Calculated properties

Gd2MnFe2 (Immm) was studied in PBEsol, where its longest distance from Gd to its first shell of neighbours equals 3.294 Å.
M'-GdTaO4 ((001)-plane biaxial strain: -1%) was studied in PBEsol, where its longest distance from Gd to its first shell of neighbours equals 2.482 Å and its strain normal to the (001) plane equals 0.745 %.